r2SCAN meta-GGA predicts that CoS2 in Pa-3 has a lattice constant a of 5.523 Å. Experimentally, it has a = 5.535 Å (pyrite).
r2SCAN meta-GGA gives the (001) surface of tetragonal hafnium tantalum carbide (HfTa₄C₅) in I4/m, #87 (slab thickness = 6.7 Å) a work function of 3.21 eV.
PET-OMAD-S (machine-learned potential) predicts that the (001) surface of Ba2SnTe3 in C2/c (18.1 Å film) has a surface energy of 0.30 J/m².
r2SCAN meta-GGA predicts that MgTaNi2 in P4/mmm has a formation energy of -0.17 eV per atom.
DFT (PBEsol) predicts that Rh at the Sn position in stannite-type Cu₂CdSnSe₄ (1-in-4 replacement) has a substitution energy of 1.41 eV.
HSE06 hybrid DFT gives the (110) surface of Ca2Ag in Pnma (5.3 Å film) a work function of 2.80 eV.
vdW-DF2 predicts that the (010) surface of orthorhombic La-Pd-Cu compound La₂PdCu in Amm2, #38 (slab thickness = 3.9 Å) has a work function of 3.05 eV.
r2SCAN+D4 predicts that the (101̄0) surface of hexagonal copper gold oxide (CuAuO₂) in P6₃/mmc, #194 (slab thickness = 7.7 Å) has a work function of 6.01 eV.